Q: What does r2SCAN give for Ta at the (114)[1-10] Σ9 STGB of bcc Mo (substitutional at Mo site, 2.37 solute atoms/nm²)?
A: The closest Ta-Mo approach is 2.70 Å, the tantalum solute charge by Bader partitioning is 0.84 e and the extra boundary-normal displacement of the grains compared with the clean boundary (positive = expansion) is 0.04 Å.